First-principles data

When monoclinic Sr2Pt2In(100) in C2/c, no. 15 (9.9 Å film) is calculated with hybrid DFT (HSE06), the DOS within ~0.2 eV of EF is 0.431 states/eV per atom.